Simulation summary

According to rev-vdW-DF2, Mo(CH2CHCHCH2)3(g) + 12 H2O2(g) → Mo(s) + 12 CO2(g) + 21 H2(g) (remark: this method missed its lab check, putting depositions too far uphill) has a reaction energy (electronic) of -31.41 eV, a reaction free energy at 200 °C with each gas at 1 bar of -46.65 eV, a reaction free energy at 300 °C with each gas at 1 bar of -49.01 eV and a reaction free energy at 400 °C with each gas at 1 bar of -51.40 eV.

According to optB88-vdW//rev-vdW-DF2, the reaction RuCl2(CO)3(g) + 1/2 N2H4(g) → Ru(s) + 3 CO(g) + 1/2 N2(g) + 2 HCl(g) (remark: this method missed its lab check, putting depositions too far uphill) has a reaction energy (electronic) of 2.12 eV, a reaction free energy at 200 °C with each gas at 1 bar of -0.87 eV, a reaction free energy at 300 °C with each gas at 1 bar of -1.41 eV and a reaction free energy at 400 °C with each gas at 1 bar of -1.95 eV.